DFT results

## bare (-111)-oriented monoclinic ZrO2 surface, ordered monolayer of the amine C10H6F17N (R-NH2 → RNH2*, R = 1H,1H,2H,2H-perfluorodecyl)
rev-vdW-DF2 results
remark: this kind of calculation missed its lab check
surface coverage giving the lowest energy per molecule, out of 2.25 and 3.38: 2.25 molecules/nm²

## clean NiAl(110) surface, ordered monolayer of the sulfonic acid C6H6O3S (R-SO3H → RSO3* + ½ H2, R = phenyl)
optB88-vdW on rev-vdW-DF2 geometries results
remark: this kind of calculation missed its lab check
surface coverage giving the lowest energy per molecule, out of 3.46 and 4.33: 3.46 molecules/nm²

## clean wz-ZnO(10-10) surface, ordered monolayer of the amine C8H19N (R-NH2 → RNH2*, R = octyl)
rev-vdW-DF2 results
remark: this kind of calculation missed its lab check
most stable coverage by energy per molecule (among 2.98, 3.98 and 4.47): 2.98 molecules/nm²

## clean RuO2(110) surface, ordered monolayer of the amine C8H19N (R-NH2 → RNH2*, R = octyl)
r²SCAN+rVV10 on rev-vdW-DF2 geometries results
remark: this kind of calculation missed its lab check; r2SCAN+rVV10's magnetism here may be an artefact; at one density or more, without spin, though the layer may be magnetic
most stable coverage by energy per molecule (among 2.55, 3.4 and 5.1): 2.55 molecules/nm²

## bare Ta(110), ordered monolayer of the sulfonic acid C8H18O3S (R-SO3H → RSO3* + ½ H2, R = octyl)
r²SCAN+rVV10 on rev-vdW-DF2 geometries results
remark: this kind of calculation missed its lab check
most stable coverage by energy per molecule (among 3.72, 4.35 and 5.21): 3.72 molecules/nm²

## adsorbate-free Ir(111) surface, ordered monolayer of the phosphonic acid C12H11O3P (R-PO(OH)2 → RPO3H* + ½ H2, R = biphenyl-4-yl)
optB88-vdW on rev-vdW-DF2 geometries results
remark: this kind of calculation missed its lab check
most stable coverage by energy per molecule (among 3.93, 4.49 and 5.24): 3.93 molecules/nm²

## adsorbate-free Rh(111) surface, ordered monolayer of the carboxylic acid C11H5F17O2 (R-COOH → RCOO* + ½ H2, R = 1H,1H,2H,2H-perfluorodecyl)
optB88-vdW on rev-vdW-DF2 geometries results
remark: this kind of calculation missed its lab check
most stable coverage by energy per molecule (among 2.3, 2.68 and 3.22): 2.68 molecules/nm²

## adsorbate-free Cu(100) surface, ordered monolayer of C6H6O (R-OH → RO* + ½ H2, R = phenyl)
r²SCAN+rVV10 on rev-vdW-DF2 geometries results
remark: this kind of calculation missed its lab check
most stable coverage by energy per molecule (among 3.94, 4.51 and 5.26): 3.94 molecules/nm²